Calculated properties

Q: What does SCAN give for zinc-blende CdSe (F-43m)?
A: The elastic constant C33 is 64.7 GPa, the elastic constant C44 is 23.8 GPa and the elastic constant C66 is 23.8 GPa.